Calculated properties

| formula | system | functional | remark | net spin moment (charge state +1) [μB] | length of the N atom's shortest bond, to O (charge state +1) [Å] | intrinsic atomic orbital (IAO) charge of the N atom (charge state +1) [e] |
|---|---|---|---|---|---|---|
| N on O's site near the interface of amorphous SiO2 on amorphous InGaZnO4 | 6.5 Å into the amorphous InGaZnO4 from interface 1, at a site bonded to 1 Ga + 1 In + 1 Zn | HSE06 | one site in one model; its depth differs with its charge | 0.00 | 1.494 | -0.73 |